Simulation summary

According to rev-vdW-DF2, PtMnS4 (No. 10) (lattice parameters set to TiPtS4 values) has a net moment of 0.50 μB per atom.